DFT results

According to rev-vdW-DF2, the reaction Rh(C2H4)2(Cp)* → Rh(cyclo[CCHCHCHCH])(C2H4)2* + H* on Rh(111) precovered with 7.6 CO per nm² (A = 1.57 nm²) (remark: this method missed its lab check on clean surfaces' barriers) has an activation energy (E_a) relative to the adsorbed reactant state of 0.91 eV and a transition-state destabilization relative to the clean surface, both energies referenced to the gas (positive = less stable) of -0.44 eV.